{"compound": "monoclinic Lu2(CN2)Cl4", "space_group": "C2/m", "method": "r²SCAN+D4", "cell volume per atom [A^3/atom]": 22.5}
{"compound": "orthorhombic CdZnAs4", "space_group": "F222", "method": "r²SCAN+rVV10", "cell volume per atom [A^3/atom]": 22.9}